Calculated properties

Within transition-state theory on PBEsol, a single Rh adatom at a B step (with a triangular microfacet) of Hf(0001) (remark: the same calculation in r2SCAN+rVV10 missed its lab check on barriers) is found to have a hopping rate per path along the step edge, at its foot, at 25 °C of 4.3e+10 s⁻¹.